crystal & space group & case & functional & result \\
\hline
ZnP2 & R3m & - & optPBE-vdW & density of states within about 0.2 eV of the Fermi level 0.352 states/eV per atom; mean Fermi velocity 8.731 10⁵ m/s; elastic constant C11 105.7 GPa; elastic constant C12 49.36 GPa; elastic constant C13 17.32 GPa; elastic constant C33 108.6 GPa \\
IrSn2 & No. 225 & +1.5% biaxial strain in the (110) plane & PBEsol & density of states within about 0.2 eV of the Fermi level 0.433 states/eV per atom; mean Fermi velocity 7.336 10⁵ m/s; energy relative to the unstrained cell 3.598 meV/atom; mean in-plane stress, positive in tension 2.178 GPa \\
Ba3Ge4 & No. 71 & - & WC & density of states within about 0.2 eV of the Fermi level 0.547 states/eV per atom \\
BaZnPbGa2 & No. 44 & - & HSE06 & density of states within about 0.2 eV of the Fermi level 0.210 states/eV per atom \\
SrRu2Ga5 & Immm & +1.5% shear strain between [010] and [100] & PBEsol & density of states within about 0.2 eV of the Fermi level 0.495 states/eV per atom; energy relative to the unstrained cell 0.615 meV/atom; shear stress 0.714 GPa \\
Ni2AuAgSn4 & No. 10 & - & BEEF-vdW & density of states within about 0.2 eV of the Fermi level 0.466 states/eV per atom \\
K2NiF4-type Sr2MoO4 & - & +2.4% shear strain between [110] and [001] & v2-sregTM & density of states within about 0.2 eV of the Fermi level 0.361 states/eV per atom \\
SrPdSb & P63/mmc & - & LDA & density of states within about 0.2 eV of the Fermi level 0.916 states/eV per atom \\